α-quartz SiO2(0001) with 9.7 geminal silanols per nm², etch step (*O)2SiF2 + SF4(g) → (*O)SiF3 + *OSF3 (SF4 breaking the Si-O back bond), 1.44 nm² cell
functional: HSE06-D3(BJ)//r2SCAN+rVV10
theoretical thin-slab energy gap before the reaction step, taking surface states into account: 7.41 eV
highest occupied level of the slab relative to the vacuum level before reaction: -9.11 eV
slab conduction band minimum (CBM) including surface states, relative to vacuum, before reaction: -1.70 eV
theoretical HOMO–LUMO gap of the thin slab with the reaction products adsorbed, including surface states: 6.69 eV

slab of Si(111) whose top-layer atoms are each capped with one H, etch step (*Si)3Si• + Cl2(g) → (*Si)3SiCl + Cl(g) (the dangling bond taking Cl from Cl2), periodic slab with a lateral area of 1.15 nm²
functional: HSE06-D3(BJ)//r2SCAN+rVV10
remark: its k-points omit Γ, so the gap may be too wide
theoretical thin-slab energy gap before the reaction step, taking surface states into account: 1.49 eV
highest occupied level of the slab relative to the vacuum level before reaction: -5.30 eV
slab conduction band minimum (CBM) including surface states, relative to vacuum, before reaction: -3.80 eV

clean β-Si3N4(0001) surface, etch step COF2(g) → COF (on 1 N and 1 Si) + F (on 1 Si) (COF2 breaking its C-F bond), periodic slab with a lateral area of 1.50 nm²
functional: HSE06-D3(BJ)//r2SCAN+rVV10
remark: the surface is metastable, as it has a lower form
theoretical thin-slab energy gap before the reaction step, taking surface states into account: 3.77 eV
highest occupied level of the slab relative to the vacuum level before reaction: -6.76 eV
slab conduction band minimum (CBM) including surface states, relative to vacuum, before reaction: -2.99 eV
theoretical HOMO–LUMO gap of the thin slab with the reaction products adsorbed, including surface states: 3.66 eV